First-principles data

MgZnO2 in R-3m, Cu on the Zn site (CuZn), 1 of 7 replaced by LDA → unit-cell parameter a 2.972 Å, cell parameter along the c axis 14.42 Å, average nearest-neighbor distance at the 6-coordinate dopant site 2.113 Å, relative change in volume per atom -0.272 %
Li2ZnOSe in P4/mmm by PBE → unit-cell parameter a 3.977 Å, cell parameter along the c axis 4.069 Å
Zr2Rh in I4/mcm by r2SCAN → unit-cell parameter a 6.496 Å, cell parameter along the c axis 5.647 Å; vs experimental value: a = 6.49, c = 5.605 Å (CuAl2 type, reacted at 1130 C)
GeSi4C5 in P3m1 by PBEsol → unit-cell parameter a 3.109 Å, cell parameter along the c axis 12.72 Å
MgCd in Pmma, Hg substituting for Cd, 1 in 16 by PBE (remark: doubtful: the k-mesh, or the interpolation on it, may be too coarse) → unit-cell parameter a 5.021 Å, unit-cell parameter b 3.293 Å, cell parameter along the c axis 5.214 Å
InGaSb2 in Pmn21 by PBEsol → unit-cell parameter a 4.440 Å, unit-cell parameter b 7.727 Å, cell parameter along the c axis 7.322 Å, crystal density 5.659 g/cc, avg. NN distance r_NN 2.686 Å, shortest nearest-neighbor distance 2.637 Å
Ti7NbC4 in R3m, Cl substituting for C (next to 1 Nb and 5 Ti), 12.5% Cl by PBE → unit-cell parameter a 6.171 Å, cell parameter along the c axis 15.08 Å, average nearest-neighbor distance at the 6-coordinate dopant site 2.335 Å, relative change in volume per atom 2.390 %
FeCo3PtNi3 in Pmm2, Ir on the Co site (IrCo) (site 2 of 2), 8.33% Ir doping by PBEsol → unit-cell parameter a 3.541 Å, unit-cell parameter b 5.075 Å, cell parameter along the c axis 5.027 Å, average nearest-neighbor distance at the 12-coordinate dopant site 2.550 Å, relative change in volume per atom 1.320 %
CoNiSi2 in Pmc21 by PBE → unit-cell parameter a 3.141 Å, unit-cell parameter b 5.822 Å, cell parameter along the c axis 5.234 Å, crystal density 6.031 g/cc, avg. NN distance r_NN 2.278 Å, shortest nearest-neighbor distance 2.262 Å
zirconium oxide in P4_2/nmc, Hf on the Zr site (HfZr), 1 of 8 replaced by PBE → unit-cell parameter a 3.619 Å, cell parameter along the c axis 5.274 Å, average nearest-neighbor distance at the 4-coordinate dopant site 2.062 Å, relative change in volume per atom -0.361 %
B3 calcium sulphide, P on the S site (PS), 1 of 16 replaced by PBE → unit-cell parameter a 6.324 Å, average nearest-neighbor distance at the 4-coordinate dopant site 2.832 Å, relative change in volume per atom 0.761 %
Hf3ZrO8 in P-42m by PBE → unit-cell parameter a 5.087 Å, cell parameter along the c axis 5.241 Å
strontium nitride chloride in R-3m, In on the Sr site (InSr), 1 of 14 replaced by PBE → unit-cell parameter a 3.879 Å, cell parameter along the c axis 21.56 Å, average nearest-neighbor distance at the 3-coordinate dopant site 2.369 Å, relative change in volume per atom -0.623 %
NbSiC2 in P3m1, N on the C site (NC) (site 1 of 6), 5.56% N doping by r2SCAN → unit-cell parameter a 3.205 Å, cell parameter along the c axis 16.43 Å, average nearest-neighbor distance at the 4-coordinate dopant site 2.020 Å, relative change in volume per atom -0.292 %
Ag3ClBr2 in P-3m1, Hg on the Ag site (HgAg) (next to 3 Br and 3 Cl), 1 of 12 replaced by PBE → unit-cell parameter a 4.110 Å, cell parameter along the c axis 10.01 Å, average nearest-neighbor distance at the 6-coordinate dopant site 3.028 Å, relative change in volume per atom 1.823 %
GaAlAsSb in P3m1 by PBE → unit-cell parameter a 4.236 Å, cell parameter along the c axis 6.958 Å